Computed values

Formula & Symmetry & Case & Theory & Remark & Result \\
\hline
Hf1 Ru3 Zr2 & P4/mmm & ε_[001] = -4.5%, uniaxial & r2SCAN & without LO-TO splitting & ω$_{max}$(Γ) 285 cm-1 \\
Ag1 Ce1 O1 & P4/nmm & - & HSE06 & - & computed electronic band gap 0.00 eV \\
LiAgTe & Cmme & - & PBEsol & - & cell volume per atom 26.3 Å3/atom \\
Al1 N2 Nb2 V1 & Imm2 & - & PET-OMat-S (machine-learned potential) & without LO-TO splitting & ω$_{max}$(Γ) 673 cm-1 \\
thallium bismuth sulfide & R3m & - & HSE06 & - & lowest q = 0 optical phonon frequency ν$_{opt}$ (minus sign if imaginary) 35.99 cm-1 \\
Al3 As2 In1 Sb2 & Amm2 & - & HISS & - & computed electronic band gap 1.24 eV \\
B2 Ca1 Ni2 & C2/c & - & PBEsol & - & ρ(300 K) 27.6 μΩ-cm \\
GaB2P3 & P3m1 & - & MACE-MPA-0 (machine-learned potential) & - & lowest q = 0 optical phonon frequency ν$_{opt}$ (minus sign if imaginary) 102.6 cm-1 \\
P1 S4 Zn2 & I-42m & - & PBEsol & without LO-TO splitting & ω$_{max}$(Γ) 358 cm-1 \\
Al3 Cu1 Ga1 In1 O8 & R3m & ε$_{biax}$ = -1% in the (0001) plane & PET-MAD-S 1.6 (machine-learned potential) & - & lowest q = 0 optical phonon frequency ν$_{opt}$ (minus sign if imaginary) 71.54 cm-1 \\
C1 Ni3 Pd1 & Pm-3m & - & r2SCAN & - & lowest q = 0 optical phonon frequency ν$_{opt}$ (minus sign if imaginary) -103.1 cm-1 \\
Al1 Ga1 In2 P2 Sb2 & Cm & ε$_{biax}$ = -1.6% in the (010) plane & AM05 & - & computed electronic band gap 0.52 eV \\